Calculated properties

Q: What does r²SCAN ΔSCF on r²SCAN+rVV10 geometries give for a C atom (in C8H24N4Ta; bonded to 3 H and N; one of 8 alike) of reacted Ta(NMe2)5 (split into C8H24N4Ta (on O) and C2H6N (on Si)) on dehydrated a-SiO2 surface carrying free OH groups (1.4 per nm²) alongside strained, exposed Si atoms (0.69 nm⁻² coverage) (remark: not checked against measurements; one small patch, and a learned potential made the glass; the surface is metastable, as it has a lower form; other products may be lower)?
A: The ΔEB(C 1s) relative to C bonded to 3 H and N in the free Ta(NMe2)5 molecule is 0.20 eV.

Q: What does r²SCAN ΔSCF on r²SCAN+rVV10 geometries give for a C atom (in C2H6N; bonded to 3 H and N; one of 2 alike) of the adsorbed product of the step SiMe3(NMe2) → SiMe3* + NMe2* on adsorbate-free Rh (111) facet (1.01 nm⁻² coverage) (remark: not checked against measurements; the product may have lower forms)?
A: The core-level C 1s binding-energy shift (relative to C bonded to 3 H and N in gaseous SiMe3(NMe2), after adding the adsorbate-free surface's work function) is -0.98 eV, the initial-state contribution to ΔEB(C 1s), referred to the vacuum level by adding the adsorbate-free slab's work function, relative to the C site with one N and 3 H neighbors in (CH3)3SiN(CH3)2(g) is 1.70 eV and the final-state contribution to the C 1s core-level shift relative to C bonded to 3 H and N in gas-phase SiMe3(NMe2) (work function of the adsorbate-free surface added) is -2.68 eV.

Task: estimate the HSE06 ΔSCF result for an added C atom (bonded to 1 N at 1.56 Å and 3 C at 1.63 to 1.71 Å; 2.3 Å into the 4H-SiC from the interface) at C on Si's site (charge 0; 2.3 Å into the 4H-SiC from the interface) in a stack of SiO2/4H-SiC(11-20) structure after nitridation (remark: atoms' shifts narrowly missed their lab check; one small model of the interface).
Answer: C 1s binding energy minus its average over interior sites of the 4H-SiC without the defect 4.30 eV

Task: estimate the r²SCAN ΔSCF on r²SCAN+rVV10 geometries result for a C atom (in C14H17Ru; bonded to H, 2 C and Ru; one of 4 alike) of reacted Ru(EtCp)2 (split into C14H17Ru (on Ta) and H (on Ta)) on adsorbate-free Ta (110) facet (0.81 nm⁻² coverage) (remark: not checked against measurements; other products may be lower; a charge-transfer final state, so the main line may lie higher).
Answer: core-level C 1s binding-energy shift (relative to C bonded to H, 2 C and Ru in gaseous Ru(EtCp)2, a mean over 8 such atoms, after adding the adsorbate-free surface's work function) -0.36 eV and final-state (screening) part of the C 1s shift (relative to C bonded to H, 2 C and Ru in gaseous Ru(EtCp)2, a mean over 8 such atoms, after adding the adsorbate-free surface's work function) -2.12 eV

Task: estimate the HSE06 ΔSCF on r²SCAN geometries result for Si-site vanadium adjacent to Si-site Ga in 4H-silicon carbide (4H polytype, charge 0, on the Si site with 4 C at 1.89 to 1.90 Å and the Si site with 4 C at 1.88 to 1.89 Å, atom: C with 1 V at 1.87 Å, 2 Si at 1.87 Å and 1 Ga at 2.05 Å, 1.9 Å from the defect) (remark: such values missed their lab check).
Answer: C 1s XPS chemical shift vs. the equivalent site in the defect-free crystal -0.20 eV and C 1s binding energy minus its site-averaged value in the defect-free lattice -0.17 eV

Task: estimate the CCSD(T) with a fixed core hole on r²SCAN+rVV10 geometries result for a C atom (bonded to H and 2 O) of gaseous formic acid (HCOOH) (gas phase, single molecule).
Answer: C 1s CLS relative to C coordinated to 4 H in an isolated CH4 molecule 4.99 eV

Task: estimate the RPBE ΔSCF on r²SCAN+rVV10 geometries result for a C atom (bonded to 2 H, N and C; one of 4 alike) of intact adsorbed SiH2(NEt2)2 on adsorbate-free Ru (0001) facet (0.63 nm⁻² coverage) (remark: not checked against measurements; at best metastable, as a reacted form is lower).
Answer: core-level C 1s binding-energy shift (relative to C bonded to 2 H, N and C in gaseous SiH2(NEt2)2, after adding the adsorbate-free surface's work function) -1.09 eV

Task: estimate the PBEsol ΔSCF on r²SCAN+rVV10 geometries result for a C atom (bonded to 3 H and N; one of 2 alike) of intact adsorbed HNMe2 on clean (10-10) surface of GaN (1.01 nm⁻² coverage) (remark: not checked against measurements).
Answer: C 1s binding energy shift with respect to C bonded to 3 H and N in gas-phase dimethylamine -0.01 eV